DFT results

Experiment gives bulk Sr2Ta2O7 (Cmcm) a band gap of 4.5 eV. Calculations on the (110) surface of Sr2Ta2O7 [C2/m] (5.6 Å film) with DFT-HSE06 yield a calculated energy gap of 5.27 eV.